Calculated properties

compound & space group & functional & calculated band gap [eV] \\
\hline
Al2AsGa2P3 & Fmm2 & PBE & 1.48 \\
O3-CoNaO2 & R-3m & LDA & 0.75 \\